Crystal  Symmetry  Case  Theory  Remark  Result
rhombohedral perovskite LaGaO3  -  electron transport  r2SCAN + SOC  -  thermopower at 600 K for a doping level of 1e+18 cm⁻³ -492 μV K⁻¹; thermopower at 600 K for a doping level of 1e+19 cm⁻³ -296 μV K⁻¹; thermopower at 600 K for a doping level of 1e+20 cm⁻³ -123 μV K⁻¹; thermopower at 600 K for a doping level of 1e+21 cm⁻³ -41 μV K⁻¹
orthorhombic Ca3SiO  Imma, orthorhombic  electron transport  r2SCAN + SOC  The undoped crystal's own electrons and holes change the coefficient by 10 μV/K or more up to 10¹⁸ per cm³ at 600 K and up to 10¹⁹ at 900 K, and the second set's often at heavier doping and lower temperature too. Those values, of which some even have their sign reversed, hang on the gap, and on giving electrons and holes the same relaxation time. r2SCAN usually makes a gap too narrow. HSE06 gives these bands a gap of 0.58 eV  thermopower at 600 K for a doping level of 1e+18 cm⁻³ -151 μV K⁻¹; thermopower at 600 K for a doping level of 1e+19 cm⁻³ -252 μV K⁻¹; thermopower at 600 K for a doping level of 1e+20 cm⁻³ -110 μV K⁻¹
tetragonal YBi(PO4)2  I-4m2, tetragonal  holes  r2SCAN + SOC  -  thermopower at 600 K for a doping level of 1e+18 cm⁻³ 685 μV K⁻¹; thermopower at 600 K for a doping level of 1e+19 cm⁻³ 487 μV K⁻¹; thermopower at 600 K for a doping level of 1e+20 cm⁻³ 291 μV K⁻¹; thermopower at 600 K for a doping level of 1e+21 cm⁻³ 108 μV K⁻¹
rhombohedral Ba2AuN  R-3m, rhombohedral  electron transport  HSE06 + SOC  -  thermopower at 600 K for a doping level of 1e+18 cm⁻³ -528 μV K⁻¹; thermopower at 600 K for a doping level of 1e+19 cm⁻³ -332 μV K⁻¹; thermopower at 600 K for a doping level of 1e+20 cm⁻³ -155 μV K⁻¹; thermopower at 600 K for a doping level of 1e+21 cm⁻³ -55 μV K⁻¹
triclinic LiHC2O2  P-1, triclinic  electron transport  r2SCAN + SOC  -  thermopower at 600 K for a doping level of 1e+18 cm⁻³ -791 μV K⁻¹; thermopower at 600 K for a doping level of 1e+19 cm⁻³ -593 μV K⁻¹; thermopower at 600 K for a doping level of 1e+20 cm⁻³ -395 μV K⁻¹; thermopower at 600 K for a doping level of 1e+21 cm⁻³ -199 μV K⁻¹
Tl2BeF4  Pnma  electrons  HSE06 + SOC  -  thermopower at 600 K for a doping level of 1e+18 cm⁻³ -629 μV K⁻¹; thermopower at 600 K for a doping level of 1e+19 cm⁻³ -432 μV K⁻¹; thermopower at 600 K for a doping level of 1e+20 cm⁻³ -243 μV K⁻¹; thermopower at 600 K for a doping level of 1e+21 cm⁻³ -97 μV K⁻¹
monoclinic Mg5ZnO6  C2/m, monoclinic  holes  r2SCAN + SOC  -  thermopower at 600 K for a doping level of 1e+18 cm⁻³ 707 μV K⁻¹; thermopower at 600 K for a doping level of 1e+19 cm⁻³ 509 μV K⁻¹; thermopower at 600 K for a doping level of 1e+20 cm⁻³ 316 μV K⁻¹; thermopower at 600 K for a doping level of 1e+21 cm⁻³ 158 μV K⁻¹
orthorhombic PrAsS  Pnma, orthorhombic  electron transport  hybrid DFT (HSE06)  -  thermopower at 600 K for a doping level of 1e+18 cm⁻³ -42 μV K⁻¹; thermopower at 600 K for a doping level of 1e+19 cm⁻³ -108 μV K⁻¹; thermopower at 600 K for a doping level of 1e+20 cm⁻³ -84 μV K⁻¹
monoclinic BiSe2  C2/m, monoclinic  holes  HSE06 + SOC  -  thermopower at 600 K for a doping level of 1e+18 cm⁻³ 676 μV K⁻¹; thermopower at 600 K for a doping level of 1e+19 cm⁻³ 479 μV K⁻¹; thermopower at 600 K for a doping level of 1e+20 cm⁻³ 294 μV K⁻¹; thermopower at 600 K for a doping level of 1e+21 cm⁻³ 137 μV K⁻¹
TlP5  Pmc21  holes  HSE06 + SOC  -  thermopower at 600 K for a doping level of 1e+18 cm⁻³ 701 μV K⁻¹; thermopower at 600 K for a doping level of 1e+19 cm⁻³ 503 μV K⁻¹; thermopower at 600 K for a doping level of 1e+20 cm⁻³ 309 μV K⁻¹; thermopower at 600 K for a doping level of 1e+21 cm⁻³ 137 μV K⁻¹
monoclinic Cu2ZnSiTeS3  Cm, monoclinic  electron transport  HSE06 + SOC  -  thermopower at 600 K for a doping level of 1e+18 cm⁻³ -445 μV K⁻¹; thermopower at 600 K for a doping level of 1e+19 cm⁻³ -259 μV K⁻¹; thermopower at 600 K for a doping level of 1e+20 cm⁻³ -126 μV K⁻¹
monoclinic SnTeSe4  C2/m, monoclinic  holes  r2SCAN + SOC  The undoped crystal's own electrons and holes change the coefficient by 10 μV/K or more up to 10¹⁸ per cm³ at 300 K, up to 10¹⁹ at 600 K and up to 10²⁰ at 900 K, and the second set's often at heavier doping and lower temperature too. Those values, of which some even have their sign reversed, hang on the gap, and on giving electrons and holes the same relaxation time. r2SCAN usually makes a gap too narrow. HSE06 gives these bands a gap of 0.47 eV  thermopower at 600 K for a doping level of 1e+18 cm⁻³ -19 μV K⁻¹; thermopower at 600 K for a doping level of 1e+19 cm⁻³ 158 μV K⁻¹; thermopower at 600 K for a doping level of 1e+20 cm⁻³ 238 μV K⁻¹; thermopower at 600 K for a doping level of 1e+21 cm⁻³ 96 μV K⁻¹
triclinic ZnAl2Se3S  P1, triclinic  electron transport  r2SCAN + SOC  -  thermopower at 600 K for a doping level of 1e+18 cm⁻³ -419 μV K⁻¹; thermopower at 600 K for a doping level of 1e+19 cm⁻³ -230 μV K⁻¹; thermopower at 600 K for a doping level of 1e+20 cm⁻³ -109 μV K⁻¹
trigonal CaAgGaF6  P-31c, trigonal  holes  r2SCAN + SOC  The holes are so heavy that they may hop rather than move in bands, which the calculation assumes  thermopower at 600 K for a doping level of 1e+18 cm⁻³ 848 μV K⁻¹; thermopower at 600 K for a doping level of 1e+19 cm⁻³ 649 μV K⁻¹; thermopower at 600 K for a doping level of 1e+20 cm⁻³ 451 μV K⁻¹; thermopower at 600 K for a doping level of 1e+21 cm⁻³ 251 μV K⁻¹
chalcopyrite AgGaTe2  -  holes  HSE06 + SOC  -  thermopower at 600 K for a doping level of 1e+18 cm⁻³ 513 μV K⁻¹; thermopower at 600 K for a doping level of 1e+19 cm⁻³ 322 μV K⁻¹; thermopower at 600 K for a doping level of 1e+20 cm⁻³ 162 μV K⁻¹; thermopower at 600 K for a doping level of 1e+21 cm⁻³ 57 μV K⁻¹
cubic Ba6ZrS8  Fm-3m, cubic  electron transport  r2SCAN + SOC  -  thermopower at 600 K for a doping level of 1e+18 cm⁻³ -642 μV K⁻¹; thermopower at 600 K for a doping level of 1e+19 cm⁻³ -444 μV K⁻¹; thermopower at 600 K for a doping level of 1e+20 cm⁻³ -251 μV K⁻¹; thermopower at 600 K for a doping level of 1e+21 cm⁻³ -89 μV K⁻¹
orthorhombic MoO2F2  Cmcm, orthorhombic  electron transport  r2SCAN + SOC  -  thermopower at 600 K for a doping level of 1e+18 cm⁻³ -698 μV K⁻¹; thermopower at 600 K for a doping level of 1e+19 cm⁻³ -500 μV K⁻¹; thermopower at 600 K for a doping level of 1e+20 cm⁻³ -305 μV K⁻¹; thermopower at 600 K for a doping level of 1e+21 cm⁻³ -137 μV K⁻¹
Ti2SnO6  P-31m  electrons  r2SCAN + SOC  -  thermopower at 600 K for a doping level of 1e+18 cm⁻³ -632 μV K⁻¹; thermopower at 600 K for a doping level of 1e+19 cm⁻³ -434 μV K⁻¹; thermopower at 600 K for a doping level of 1e+20 cm⁻³ -242 μV K⁻¹; thermopower at 600 K for a doping level of 1e+21 cm⁻³ -92 μV K⁻¹
triclinic TaSeO5  P1, triclinic  holes  r2SCAN + SOC  The holes are so heavy that they may hop rather than move in bands, which the calculation assumes  thermopower at 600 K for a doping level of 1e+18 cm⁻³ 780 μV K⁻¹; thermopower at 600 K for a doping level of 1e+19 cm⁻³ 581 μV K⁻¹; thermopower at 600 K for a doping level of 1e+20 cm⁻³ 382 μV K⁻¹; thermopower at 600 K for a doping level of 1e+21 cm⁻³ 180 μV K⁻¹
rhombohedral KZn4P3  R-3m, rhombohedral  electron transport  HSE06 + SOC  -  thermopower at 600 K for a doping level of 1e+18 cm⁻³ -651 μV K⁻¹; thermopower at 600 K for a doping level of 1e+19 cm⁻³ -453 μV K⁻¹; thermopower at 600 K for a doping level of 1e+20 cm⁻³ -256 μV K⁻¹; thermopower at 600 K for a doping level of 1e+21 cm⁻³ -70 μV K⁻¹
orthorhombic CdZn3O4  Pmn21, orthorhombic  electron transport  r2SCAN + SOC  The undoped crystal's own electrons and holes change the coefficient by 10 μV/K or more up to 10¹⁸ per cm³ at 900 K, and the second set's often at heavier doping and lower temperature too. Those values hang on the gap, and on giving electrons and holes the same relaxation time. r2SCAN usually makes a gap too narrow. HSE06 gives these bands a gap of 1.98 eV  thermopower at 600 K for a doping level of 1e+18 cm⁻³ -351 μV K⁻¹; thermopower at 600 K for a doping level of 1e+19 cm⁻³ -170 μV K⁻¹; thermopower at 600 K for a doping level of 1e+20 cm⁻³ -57 μV K⁻¹
monoclinic BaSn2O3  C2/c, monoclinic  electron transport  HSE06 + SOC  -  thermopower at 600 K for a doping level of 1e+18 cm⁻³ -639 μV K⁻¹; thermopower at 600 K for a doping level of 1e+19 cm⁻³ -441 μV K⁻¹; thermopower at 600 K for a doping level of 1e+20 cm⁻³ -243 μV K⁻¹; thermopower at 600 K for a doping level of 1e+21 cm⁻³ -61 μV K⁻¹
Li2CuAs  P63/mmc  holes  r2SCAN + SOC  The undoped crystal's own electrons and holes change the coefficient by 10 μV/K or more up to 10²¹ per cm³ at 300 K, up to 10²¹ at 600 K and up to 10²¹ at 900 K, and the second set's often at heavier doping and lower temperature too. Those values hang on the overlap, and on giving electrons and holes the same relaxation time. r2SCAN can close a real gap. HSE06 gives these bands no gap  thermopower at 600 K for a doping level of 1e+18 cm⁻³ 35 μV K⁻¹; thermopower at 600 K for a doping level of 1e+19 cm⁻³ 35 μV K⁻¹; thermopower at 600 K for a doping level of 1e+20 cm⁻³ 36 μV K⁻¹; thermopower at 600 K for a doping level of 1e+21 cm⁻³ 26 μV K⁻¹
tetragonal Ag6CrSiO8  I41/amd, tetragonal  electron transport  r2SCAN + SOC  The undoped crystal's own electrons and holes change the coefficient by 10 μV/K or more up to 10²⁰ per cm³ at 300 K, up to 10²⁰ at 600 K and up to 10²⁰ at 900 K, and the second set's often at heavier doping and lower temperature too. Those values hang on the gap, and on giving electrons and holes the same relaxation time. r2SCAN can close a real gap. HSE06 gives these bands a gap of 0.68 eV  thermopower at 600 K for a doping level of 1e+18 cm⁻³ -44 μV K⁻¹; thermopower at 600 K for a doping level of 1e+19 cm⁻³ -48 μV K⁻¹; thermopower at 600 K for a doping level of 1e+20 cm⁻³ -72 μV K⁻¹; thermopower at 600 K for a doping level of 1e+21 cm⁻³ -38 μV K⁻¹
tetragonal Ag5(PO4)Te  P4/nmm, tetragonal  electron transport  r2SCAN + SOC  The undoped crystal's own electrons and holes change the coefficient by 10 μV/K or more up to 10¹⁸ per cm³ at 900 K, and the second set's often at heavier doping and lower temperature too. Those values hang on the gap, and on giving electrons and holes the same relaxation time. r2SCAN usually makes a gap too narrow. HSE06 gives these bands a gap of 1.37 eV  thermopower at 600 K for a doping level of 1e+18 cm⁻³ -431 μV K⁻¹; thermopower at 600 K for a doping level of 1e+19 cm⁻³ -242 μV K⁻¹; thermopower at 600 K for a doping level of 1e+20 cm⁻³ -93 μV K⁻¹
delafossite YCuO2  R-3m  electrons  r2SCAN + SOC  -  thermopower at 600 K for a doping level of 1e+18 cm⁻³ -654 μV K⁻¹; thermopower at 600 K for a doping level of 1e+19 cm⁻³ -456 μV K⁻¹; thermopower at 600 K for a doping level of 1e+20 cm⁻³ -264 μV K⁻¹; thermopower at 600 K for a doping level of 1e+21 cm⁻³ -108 μV K⁻¹
Mg4Se3S  R3m  electrons  r2SCAN + SOC  -  thermopower at 600 K for a doping level of 1e+18 cm⁻³ -399 μV K⁻¹; thermopower at 600 K for a doping level of 1e+19 cm⁻³ -210 μV K⁻¹; thermopower at 600 K for a doping level of 1e+20 cm⁻³ -80 μV K⁻¹
Tl3VO4  Imm2  holes  HSE06 + SOC  -  thermopower at 600 K for a doping level of 1e+18 cm⁻³ 663 μV K⁻¹; thermopower at 600 K for a doping level of 1e+19 cm⁻³ 465 μV K⁻¹; thermopower at 600 K for a doping level of 1e+20 cm⁻³ 274 μV K⁻¹; thermopower at 600 K for a doping level of 1e+21 cm⁻³ 119 μV K⁻¹
triclinic ZnInGaSe2S2  P1, triclinic  holes  HSE06 + SOC  -  thermopower at 600 K for a doping level of 1e+18 cm⁻³ 665 μV K⁻¹; thermopower at 600 K for a doping level of 1e+19 cm⁻³ 468 μV K⁻¹; thermopower at 600 K for a doping level of 1e+20 cm⁻³ 278 μV K⁻¹; thermopower at 600 K for a doping level of 1e+21 cm⁻³ 124 μV K⁻¹
CrB-type TaB  -  electron transport  HSE06 + SOC  -  thermopower at 600 K for a doping level of 1e+18 cm⁻³ -24 μV K⁻¹; thermopower at 600 K for a doping level of 1e+19 cm⁻³ -24 μV K⁻¹; thermopower at 600 K for a doping level of 1e+20 cm⁻³ -24 μV K⁻¹; thermopower at 600 K for a doping level of 1e+21 cm⁻³ -23 μV K⁻¹
tetragonal Sr5Sn3  I4/mcm, tetragonal  electron transport  HSE06 + SOC  -  thermopower at 600 K for a doping level of 1e+18 cm⁻³ -47 μV K⁻¹; thermopower at 600 K for a doping level of 1e+19 cm⁻³ -49 μV K⁻¹; thermopower at 600 K for a doping level of 1e+20 cm⁻³ -67 μV K⁻¹; thermopower at 600 K for a doping level of 1e+21 cm⁻³ -49 μV K⁻¹
rhombohedral Rb4CaBr6  R-3c, rhombohedral  electron transport  HSE06 + SOC  -  thermopower at 600 K for a doping level of 1e+18 cm⁻³ -453 μV K⁻¹; thermopower at 600 K for a doping level of 1e+19 cm⁻³ -259 μV K⁻¹; thermopower at 600 K for a doping level of 1e+20 cm⁻³ -98 μV K⁻¹